Computed values

Task: estimate the a fit to the RPA's screening (on r2SCAN's bands) result for B3 beryllium telluride.
Answer: inverse screening length μ 1.21 Å⁻¹

Task: estimate the a fit to the RPA's screening (on r2SCAN's bands) result for ZrZnNI$_{3}$ in Pmmn, No. 59.
Answer: inverse screening length μ 1.20 Å⁻¹